Within PBEsol+DMFT, the (001) surface of V-W-Mo compound V₆W₅Mo (space group Immm, no. 71) (12.9 Å film) is found to have a largest lasting moment of a d shell in the paramagnet of 0.282 μB, a largest instantaneous moment of a d shell of 1.881 μB and a mass enhancement of the quasiparticles of 1.159.